Calculated properties

α-cristobalite SiO2(101) with 4.9 single silanols per nm², reaction O-H* + Ti(OMe)4 → O-Ti(OMe)3* + MeOH (first ligand exchange), 1.63 nm² cell | HSE06-D3(BJ)//r2SCAN+rVV10 | slab LUMO energy relative to vacuum after the reaction step (any gaseous product removed): -1.85 eV
(0001) face of β-Si3N4 bearing 6.0 NH2 and 6.0 NH per 100 Å², reaction N-H* + Al(OiPr)3 → N-Al(OiPr)2* + iPrOH (first ligand exchange), cell area 1.50 nm² | HSE06-D3(BJ)//r2SCAN+rVV10 | slab LUMO energy relative to vacuum after the reaction step (any gaseous product removed): -0.82 eV